Simulation summary

1. NaCdBi(001) (space group P4/nmm, #129): r²SCAN+rVV10 ionization potential 2.96 eV
2. YCu3O6 (space group C2/m): r2SCAN energy of formation -1.42 eV per atom
3. CaGeP (space group P2₁/m, #11): r2SCAN volume 25.1 Å³ per atom
4. K₂Cu₄Co₂S₅ (space group I4/mmm, #139): r2SCAN bulk modulus 52 GPa